Computed values

Q: What does r2SCAN+rVV10 give for the band of the symmetric Si-H stretch of SiH2 bonded to two Si (one mode per cell) at the reacting site after the step Si2H6(g) → Si2H5* + H* (at the two atoms of one dimer (bare Si and bare Si)) on otherwise H-passivated Si(001)-(2×1) surface (2.4 nm² surface cell) (remark: not checked against measurements; this method's intensities are noisy on Si and Ge, and weak ones by twofold or more; the product may have lower forms)?
A: The IIR per cell (E ⊥ surface) is 1.3 km/mol.

Task: estimate the DFT-PBEsol result for the band of the wag of SiH2 bonded to I and O (mixed with the bend of OH bonded to Si; one mode per cell) at the reacting site before the step O-SiH2I* + H2O → O-SiH2(OH)* + HI (earlier: SiH2I2 binds at O-H and loses I as HI) on α-cristobalite SiO₂(101) surface with 4.9 single silanol groups per nm² (1.6 nm² surface cell) (remark: not checked against measurements).
Answer: IIR per cell (E ⊥ surface) 79 km/mol

Task: estimate the rev-vdW-DF2 result for the band of the N-H stretch of weakly hydrogen-bonded NH bonded to three Al (6 modes per cell) on saturated AlN(10-10) with one Al–NH₂ bond per topmost Al and one N–H bond per topmost N (0.9 nm² surface cell) (remark: not checked against measurements).
Answer: IIR per cell (E ⊥ surface) 110 km/mol

Task: estimate the DFT-PBEsol result for the band of the Al-O stretch of OH bonded to two Al and Hf (mixed with the motion of the slab's own bonds; bend of OH bonded to two Al; the lower in wavenumber of 2 such; one mode per cell) at the reacting site after the step O-H* + O-HfCl3* → (O)2HfCl2* + HCl (earlier: HfCl4 binds at O-H and loses Cl as HCl) on hydroxylated α-Al2O3(0001), with 15.3 bridging OH per nm² (1.4 nm² cell) (remark: not checked against measurements; the product may have lower forms; less sure, as it couples to atoms that were held).
Answer: IIR per cell (E ⊥ surface) 28 km/mol

Q: What does DFT-PBEsol give for the band of the scissor of NH2 bonded to Hf and Si (mixed with the scissor of NH2 bonded to Hf; 4 modes per cell) at the reacting site after the step N-HfCl3* + NH3 → N-HfCl2(NH2)* + HCl (earlier: HfCl4 binds at N-H and loses Cl as HCl) on β-Si₃N₄(0001) with NH₂ and NH coverages of 6.0 and 6.0 nm⁻² (1.5 nm² surface cell) (remark: not checked against measurements; the product may have lower forms; rough, from few k-points)?
A: The infrared band strength per cell, summed over the two in-plane axes is 31 km/mol.

Task: estimate the DFT-PBEsol result for the band of the scissor of CH2 bonded to C and S (one mode per cell) at the reacting site after the step OH* + EtSH → SEt* + H2O on hydroxylated (-111)-oriented monoclinic HfO₂ surface with 2.3 × 10¹⁴ terminal and 2.3 × 10¹⁴ bridging OH per cm² (1.3 nm² surface cell) (remark: not checked against measurements; the product may have lower forms).
Answer: IIR per cell (E ⊥ surface) 0.1 km/mol